Calculated properties

According to SCAN, the neutral Vac_{N} defect (next to 3 Si) in Ge3Si3N8 (space group R3) (28 atoms per supercell, pure elements as reference) (remark: doubtful: it includes the strain energy of another functional's geometry) has a defect formation energy of 5.82 eV.

At the PBE+D4 level, the neutral Ag_{Se} defect in AgSe (space group F-43m) (32-atom cell, Se-rich growth conditions) shows a defect formation energy of 0.36 eV.